Calculated properties

Crystal	Symmetry	Method	Interband imaginary permittivity ε″ at 0.5 eV	Interband imaginary permittivity ε″ at 0.75 eV	Interband imaginary permittivity ε″ at 1 eV	Interband imaginary permittivity ε″ at 1.25 eV	Interband imaginary permittivity ε″ at 1.5 eV	Interband imaginary permittivity ε″ at 2 eV
TaPdGa	I4mm	DFT (r2SCAN)	2.0	25	35	32	30	20